| crystal | symmetry | theory | remark | highest optical phonon frequency at Γ [cm⁻¹] |
|---|---|---|---|---|
| cubic Nb<sub>3</sub>Ti | Fm-3m | PET-OMAD-S (machine-learned potential) | without LO-TO splitting | 223 |